DFT results

Crystal & Case & Theory & Largest O-Cu-vtms angle [degrees] \\
\hline
gaseous Cu(hfac)(vtms)⁺ & doublet, cation of: (hexafluoroacetylacetonato)(vinyltrimethylsilane)copper & ωB97X-D3(BJ) & 163 \\